Calculated properties

At the PBEsol on HSE06 geometries level, a Sb_Hf center in ordered Hf0.5Zr0.5O2 (#7) (polar orthorhombic phase, alternating Hf/Zr (001) layers, charge state -2, S = 1/2, approximately C1 symmetry) (remark: this charge is never the stable one; a lower, rearranged state exists) shows a total spin population on the Hf atoms of 0.06 electrons, a total spin population on the O atoms of 0.32 electrons, a total spin population on the Sb atoms of 0.06 electrons and a total spin population on the Zr atoms of 0.56 electrons.

According to PBEsol on HSE06 geometries, an Y_Hf center in baddeleyite-type HfO2 (+1 charge state, S = 1, near-C1 symmetry) (remark: a lower, rearranged state exists) has a total spin population on the Hf atoms of -0.07 electrons, a total spin population on the O atoms of 2.07 electrons and a total spin population on the Y atoms of 0.00 electrons.

At the DD-PBE0 on HSE06 geometries level, a vacancy of Si in HfSiO4 (I41/amd) (charge -3, spin 1/2, about Cs symmetry) (remark: this charge is never the stable one) shows a total spin population on the Hf atoms of -0.01 electrons, a total spin population on the O atoms of 1.00 electrons and a total spin population on the Si atoms of 0.01 electrons.